{"compound": "Tl2Zn3O4(1 1 -1) surface", "space_group": "C2/c, No. 15", "method": "r2SCAN+rVV10", "surface energy [J/m²]": 0.64}
{"compound": "AcAuPb", "space_group": "F-43m, No. 216", "method": "DFT-r2SCAN", "computed band gap [eV]": 0.00}
{"compound": "ScRhP(11-21) surface", "space_group": "P-62m, No. 189", "method": "RPBE", "energy of CH4's fragments side by side in RPBE [eV]": 0.29}
{"compound": "AlSnTaO6", "space_group": "P4_2nm, No. 102", "method": "r2SCAN+rVV10", "computed least direct gap [eV]": 2.83}
{"compound": "La2ThSi2", "space_group": "P4/mbm", "method": "r2SCAN+rVV10", "net moment [μB per atom]": 0.29}
{"compound": "TlLuTe2", "space_group": "P-3m1", "measured": "TlLuTe2 (α-NaFeO2 type, R-3m): density = 7.73 g/cm³ (X-ray density)", "method": "r2SCAN+rVV10", "density [g/cm³]": 7.87, "energy above competing phases [meV/atom]": 24, "cohesive energy [eV/atom]": 4.12}
{"compound": "Si: silicon with 1 Cu, 1 Si and 2 H added, in charge state +1, structure c88d21", "method": "PBEsol", "energy from the start [eV]": -1.29}
{"compound": "SrSn3S4", "space_group": "Cmc2_1, No. 36", "method": "DFT-r2SCAN", "volume [Å³ per atom]": 25.8}
{"compound": "NpOBr", "space_group": "P4/nmm", "method": "DFT-r2SCAN", "density [g/cm³]": 8.68, "energy above competing phases [meV/atom]": -123, "cohesive energy [eV/atom]": 5.75}
{"compound": "YFeRhSi2", "space_group": "I-4m2", "system": "(103) surface, no spin", "method": "r2SCAN+rVV10", "surface energy [J/m²]": 2.13}
{"compound": "Ti2Nb2CuZn", "space_group": "P4mm", "method": "DFT-r2SCAN", "volume [Å³ per atom]": 15.9}
{"compound": "NiV2S4", "space_group": "C2/m, No. 12", "method": "DFT-r2SCAN", "density [g/cm³]": 4.26, "energy above competing phases [meV/atom]": 10, "cohesive energy [eV/atom]": 4.71, "states at Fermi level [per eV per atom]": 0.22}